DFT results

At the r2SCAN level, orthorhombic GaMgRu (Pmmm) (remark: without LO-TO splitting) shows a highest phonon wavenumber at q = 0 (without LO–TO splitting) of 317 cm^-1. At the PBEsol level, rhombohedral Al3In2P3Sb2 (R3m) (keeping the Ga2Al3P3Sb2 lattice) shows a lowest optical phonon frequency at Γ (imaginary shown as negative) of 14.14 cm^-1. At the PBEsol level, trigonal CdCrF6In (P312) (keeping the MoCdInF6 lattice) (remark: without LO-TO splitting) shows a highest phonon wavenumber at q = 0 (without LO–TO splitting) of 470 cm^-1. According to SevenNet-0 (machine-learned potential), monoclinic HfO6Sr2Zr (Cm) has a ΔE_f of -3.27 eV atom⁻¹. At the PBEsol level, cubic CrRuTa2 (Fm-3m) (keeping the Ta2WRu lattice) shows a DOS within ~0.2 eV of E_F of 0.309 states/eV per atom, a mean carrier speed at the Fermi energy of 4.137 10⁵ m/s and a maximum atom-resolved spin moment of 0.000 Bohr magnetons. According to PET-MAD-S 1.6 (machine-learned potential), monoclinic As5GaSb4 (Cm) (remark: without LO-TO splitting) has a highest phonon wavenumber at q = 0 (without LO–TO splitting) of 272 cm^-1. At the mTASK level, tetragonal AlRbSe2 (I4/mcm) (remark: doubtful) shows a harmonic average of the effective mass of holes over crystal directions of 0.881 m_e. At the GFN1-xTB (tight binding) level, Si2GeSn (Fmm2) shows an atomic volume of 25.9 Å^3/atom. According to PET-OMAD-S (machine-learned potential), monoclinic Ag6Au2CuSn3 (C2/m) has a bulk modulus of 100 GPa. According to HSE12s+SOC, Cs2Al2P2S (C2/m) has a computed electronic band gap of 2.56 eV. At the HSE06 level, NaMgBO3 (P-1) shows a computed minimum direct band gap of 5.924 eV. According to MACE-MPA-0 (machine-learned potential), NiCoO2 (R-3m) (+3.6% biaxial strain in the (0001) plane) (remark: without LO-TO splitting) has a highest phonon wavenumber at q = 0 (without LO–TO splitting) of 598 cm^-1. At the rVV10 level, trigonal BrSbSe (P3m1) shows an atomic volume of 30.5 Å^3/atom. According to rigid-ion Morse (force field), cubic GeO6Sr2Ti (Fm-3m) has a polycrystalline longitudinal sound velocity of 7.579 km s⁻¹, a polycrystalline transverse sound velocity of 4.290 km s⁻¹ and a Θ_D (elastic) of 626.8 K. At the r2SCAN+rVV10 level, orthorhombic Ge6Ta2W (C222) shows a DOS within ~0.2 eV of E_F of 0.257 states/eV per atom. According to optB88-vdW, MoSi2-type AlAu2 has a DOS within ~0.2 eV of E_F of 0.239 states/eV per atom and a mean carrier speed at the Fermi energy of 11.71 10⁵ m/s. At the r2SCAN+D3(BJ) level, rhombohedral Sb2Te3 (applied [1-100]–[11-20] shear of +2.4%) shows a lowest optical phonon frequency at Γ (imaginary shown as negative) of 46.87 cm^-1. According to PBEsol+DMFT, cubic PdTa3 (Pm-3n) has a largest screened d-shell local moment in the paramagnetic phase of 0.022 Bohr magnetons, a maximum equal-time d-shell moment of 0.894 Bohr magnetons and a quasiparticle mass enhancement of 1.007. According to vdW-DF3-opt2, tetragonal CsMgNaSe2 (I-4m2) has an atomic volume of 29.5 Å^3/atom. According to PBEsol, InScZnO4 (R3m) has an elastic stiffness c13 of 96.17 GPa, an elastic stiffness c33 of 227.2 GPa, an elastic stiffness c44 of 51.86 GPa, a Poisson's ratio (Voigt–Reuss–Hill average) of 0.347, a polycrystalline longitudinal sound velocity of 6.448 km s⁻¹ and a polycrystalline transverse sound velocity of 3.118 km s⁻¹. According to HSE06, InGa3As4 (Pmm2) (-0.5% biaxial strain in the (010) plane) has a longest As–neighbour distance in the first coordination sphere of 2.618 angstrom and a strain perpendicular to the (010) plane of 0.283 %. According to HSE06, hexagonal Te4W3 (P6_3/m) has a computed electronic band gap of 0.00 eV. According to MACE-MPA-0 (machine-learned potential), tetragonal InLuOY2 (P4/mmm) (at 15 gigapascals) has a lowest optical phonon frequency at Γ (imaginary shown as negative) of 98.10 cm^-1. According to rVV10, trigonal SeTaTe3Zr (P3m1) (biaxially strained by +1% in the (0001) plane) (remark: without LO-TO splitting) has a highest phonon wavenumber at q = 0 (without LO–TO splitting) of 234 cm^-1. At the evGW@r2SCAN level, monoclinic Cu3O6ScY2 (C2/m) shows a computed electronic band gap of 4.23 eV. At the r2SCAN level, monoclinic Br2Cl2CsOV (C2) (remark: doubtful) shows an electron effective mass m* of 4.76 m_e. According to HSE06+BSE, cubic FNa3Te (Pm-3m) ([111] axis strained by +3.6%, remaining dimensions unchanged) has an index of refraction n at a wavelength of 589 nm accounting for electron-hole attraction of 2.442. At the PBEsol level, tetragonal CoGa2 (P4/mmm) (biaxially strained by +2% in the (110) plane) shows an e-ph coupling constant of 0.353 and an electron mean free path λ (300 K) of 10.54 nm. At the r2SCAN level, triclinic As3Ga4In2N2Sb (P1) shows a D_calc of 5.879 g/cm³, a ⟨d_NN⟩ of 2.176 angstrom, a cell parameter a of 6.692 angstrom, a b-axis lattice constant of 6.714 angstrom, a unit-cell parameter c of 6.745 angstrom and an avg. distance from Sb to its 4 NNs of 2.634 angstrom. According to optB88-vdW, Pb2ScNbO6 (P4/mmm) (remark: doubtful: it includes the strain energy of another functional's geometry) has a ΔE_f of -2.53 eV atom⁻¹. At the r2SCAN level, monoclinic Cs3Cu2P2Rb (Pm) (remark: without LO-TO splitting) shows a highest phonon wavenumber at q = 0 (without LO–TO splitting) of 340 cm^-1. At the PET-MAD-S 1.6 (machine-learned potential) level, tetragonal Ag2CaGe2 (I4/mmm) (uniaxially strained by -1% along [110]) shows a lowest optical phonon frequency at Γ (imaginary shown as negative) of 61.70 cm^-1.